{"compound": "diffusion of the pair of substitutional Mn and a vacancy on Ni sites along the Σ3 (111)[1-10] symmetric tilt grain boundary in CsCl-type NiAl", "method": "DFT (PBEsol)", "remark": "not checked against measurements", "segregation energy from the same defect in bulk NiAl (negative if bound) [eV]": -0.28}